[r²SCAN] Ti3VO8 (Cmmm, orthorhombic): density = 4.36 g/cm3, energy relative to competing phases = 31 meV per atom, atomization energy per atom = 6.58 eV atom⁻¹
[r²SCAN] Ni3BeSi4 (R3m, rhombohedral): density = 5.14 g/cm3, energy relative to competing phases = 96 meV per atom, atomization energy per atom = 4.89 eV atom⁻¹, density of states at the Fermi level = 0.18 per eV per atom
[r2SCAN+rVV10] LiAlSnSe4 (I-4, tetragonal): density = 4.26 g/cm3, energy relative to competing phases = 29 meV per atom, atomization energy per atom = 3.68 eV atom⁻¹
[r²SCAN] KLiS2O7 (P1, triclinic): density = 2.25 g/cm3, energy relative to competing phases = 26 meV per atom, atomization energy per atom = 4.31 eV atom⁻¹
[r²SCAN] neptunium(V) fluoride (NpF5) (I4/m, tetragonal): density = 5.77 g/cm3, energy relative to competing phases = 18 meV per atom, atomization energy per atom = 5.04 eV atom⁻¹
[r²SCAN] RbLiP2S6 (C2): density = 2.11 g/cm3, energy relative to competing phases = 57 meV per atom, atomization energy per atom = 3.38 eV atom⁻¹
[GGA-PBEsol] LiSmO2 (Pnma, orthorhombic): density = 6.73 g/cm3 [expt.: LiSmO2 (δ, P21/c): density = 6.64 g/cm³ (powder, from unit cell)]
[r2SCAN+rVV10] Y6OsI10 (P-1): density = 5.27 g/cm3, energy relative to competing phases = 0 meV per atom, atomization energy per atom = 4.29 eV atom⁻¹
[r²SCAN] MgV4O5 (I4/mmm, tetragonal): density = 5.21 g/cm3, energy relative to competing phases = 44 meV per atom, atomization energy per atom = 5.81 eV atom⁻¹
[r²SCAN] Cs2Pd3Tl5 (R-3m, rhombohedral): density = 8.66 g/cm3, energy relative to competing phases = -8 meV per atom, atomization energy per atom = 2.66 eV atom⁻¹, density of states at the Fermi level = 0.47 per eV per atom
[r2SCAN+U] MnRuO4 (P21/c): density = 6.12 g/cm3
[r2SCAN+rVV10] Cs6O2IBr (P-6m2, hexagonal): density = 4.59 g/cm3, energy relative to competing phases = 3 meV per atom, atomization energy per atom = 2.87 eV atom⁻¹